Crystal; Space group; System; Theory; Remark; Result
gaseous SiH(OMe); -; name: hydrido(methoxo)silicon; ωB97M-V//ωB97X-D3(BJ); -; "positive-ion energy change on relaxing from the neutral's geometry -0.54 eV; ΔE for anion relaxation from the neutral equilibrium structure -0.13 eV"
HZO; Pc, #7; Fe dopant on a Hf site (Fe_Hf), polar orthorhombic phase, Hf and Zr in alternate (001) planes, charge 0, spin 3, about C1 symmetry, nucleus: O with 1 Fe at 2.08 Å, 2 Zr at 2.11 to 2.24 Å and 1 Hf at 2.23 Å, 2.08 Å from the atom with the most spin; PBEsol on HSE06 geometries; "a lower, rearranged state exists; not a gapped ground state in this method"; "¹⁷O hyperfine coupling (A_xx + A_yy + A_zz)/3 -8.09 MHz; anisotropic part b of the ¹⁷O hyperfine interaction (A∥ = a_iso + 2b) -2.56 MHz; ¹⁷O quadrupole coupling constant -1.31 MHz; site spin magnetisation (Voronoi-cell integration) 0.130 electrons"
amorphous SiO2 with 4.1 OH per nm²; -; "Si atom (in C3H9OSi; bonded to O and 2 C, and to O of the surface) of the adsorbed product of the step O-H* + SiMe3(OMe) → O-SiMe2(OMe)* + CH4, coverage 0.69 per nm²"; r2SCAN on r2SCAN+rVV10 geometries; "one small patch, and a learned potential made the glass; the surface is metastable, as it has a lower form; the product may have lower forms"; "ground-state partial charge on Si from Bader analysis 3.00 e; q_Bader(Si) with the core hole (hole charge included) 2.60 e; adsorbate's uptake of Bader electrons in response to core ionisation (overstates the charge transfer) 0.21"
La7Ir3; P63mc; r2SCAN structure; PBEsol + Boltzmann transport with a constant mean free path; the same calculation in r2SCAN missed its lab check; "ordinary low-field Hall coefficient R_H for B ∥ a at 295 K (negative for electrons) 4.79 ×10⁻¹⁰ m³/C; initial slope dρ_H/dB of the ordinary Hall resistivity at 295 K for B ∥ c (negative if electron-like) 2.38 ×10⁻¹⁰ m³/C; low-field ordinary Hall constant at 295 K, averaged over field directions (positive if hole-like) 3.99 ×10⁻¹⁰ m³/C"